Calculated properties

Within DFT (PBEsol), rhombohedral ordered HgSi₀.₂₅Ge₀.₇₅ [No. 160] is found to have a formation enthalpy of 0.3 eV atom⁻¹.

trigonal Hf₂ZrSn₂Se₁₀ [No. 164] was studied in r2SCAN+D3(BJ), where its formation enthalpy equals -1.1 eV atom⁻¹.

orthorhombic Sr₂PbS₃ [No. 71] was studied in MACE-MPA-0 (machine-learned potential), where its formation enthalpy equals -1.6 eV atom⁻¹.

Within RPA@r2SCAN, Ni2P [P42/mnm] is found to have a formation enthalpy of 0.0 eV atom⁻¹. Measurements on Ni2P (P-62m) find a formation enthalpy of -44 kcal/mol, or -0.636 eV/atom (298 K).